- hexagonal AlAg5 in #189: r²SCAN+SOC ΔHf -0.03 eV atom⁻¹
- cubic Hf3TaC4 in #221: DFT-PBEsol ΔHf -0.94 eV atom⁻¹
- α-iron(III) fluoride: hybrid DFT (HSE06) (remark: not the ground state) ΔHf -2.66 eV atom⁻¹; vs expt.: formation enthalpy = -1039 kJ/mol, or -2.692 eV/atom
- tetragonal NiW2 in #140: AM05 ΔHf 0.07 eV atom⁻¹
- orthorhombic InMgZr2 in #65: DFT (r2SCAN) ΔHf -0.22 eV atom⁻¹
- cubic MgHe2TiF6 in #225: DFT-PBEsol ΔHf -2.79 eV atom⁻¹
- rhombohedral Al4CdAs4Se in #160: DFT (LDA) ΔHf -0.48 eV atom⁻¹
- rhombohedral TaBiSrBaO6 in #146: SevenNet-0 (machine-learned potential) ΔHf -2.58 eV atom⁻¹
- rhombohedral Bi2Sb2S3Se3 in #160: HSE06+D3(BJ) ΔHf -0.35 eV atom⁻¹
- monoclinic Sb4Se4Br3Cl in #8: PET-MAD-S 1.6+D3(BJ) (machine-learned potential) ΔHf -0.57 eV atom⁻¹
- orthorhombic PtAgWV in #47: revTPSS ΔHf 0.16 eV atom⁻¹
- cubic GaPdYMg in #216: PET-MAD-S 1.6 (machine-learned potential) ΔHf -0.67 eV atom⁻¹
- tetragonal ZnSc2Si2 in #127: r²SCAN+rVV10 ΔHf -0.72 eV atom⁻¹
- orthorhombic yttrium fluoroselenide (YSeF) in #62: hybrid DFT (HSE06) (remark: doubtful: it includes the strain energy of another functional's geometry) ΔHf -3.12 eV atom⁻¹
- Na2ScBiS4 in P2/m: r²SCAN+D3(BJ)-ATM ΔHf -1.51 eV atom⁻¹
- Ba3CaTe4 in Cmmm: PBEsol+D3(BJ)-ATM ΔHf -1.74 eV atom⁻¹
- monoclinic Zr4CO3 in #10: DFT-PBEsol ΔHf -2.22 eV atom⁻¹
- orthorhombic GaKH2 in #63: DFT (LDA) (remark: doubtful: it includes the strain energy of another functional's geometry) ΔHf -0.29 eV atom⁻¹
- Na2LiAg2AuC6 in C2: hybrid DFT (HSE06) ΔHf 0.33 eV atom⁻¹
- CdNbPt2 in P4/mmm: LAK ΔHf -0.59 eV atom⁻¹
- tetragonal In2PdSc in #123: r²SCAN+SOC ΔHf -0.56 eV atom⁻¹
- tetragonal ZnCd3Se4 in #121: revTPSS (remark: doubtful: it includes the strain energy of another functional's geometry) ΔHf -0.56 eV atom⁻¹
- LaInAl3 in I4mm: DFT (LDA) ΔHf -0.33 eV atom⁻¹
- trigonal SnHfSe3Te in #156: rVV10 ΔHf -0.66 eV atom⁻¹
- rhombohedral SrSb2Sc2O7 in #155: DFT-PBEsol ΔHf -2.45 eV atom⁻¹
- Sc2Fe3Ir in R-3m: hybrid DFT (HSE06) (remark: doubtful) ΔHf -0.52 eV atom⁻¹
- orthorhombic GaZnLa in #46: vdW-DF2 (remark: doubtful: it includes the strain energy of another functional's geometry) ΔHf -0.45 eV atom⁻¹
- tetragonal ZnNiLa2C in #123: hybrid DFT (HSE06) ΔHf -0.22 eV atom⁻¹
- cubic ZnAgRhY in #216: optB88-vdW (remark: doubtful: it includes the strain energy of another functional's geometry) ΔHf -0.39 eV atom⁻¹
- cubic Sn3Co2Ge in #224: hybrid DFT (HSE06) ΔHf 0.14 eV atom⁻¹
- tetragonal Na5BrI4 in #139: DFT-PBEsol ΔHf -1.46 eV atom⁻¹
- monoclinic Sc2S2O6ClF in #6: DFT-PBEsol ΔHf -2.30 eV atom⁻¹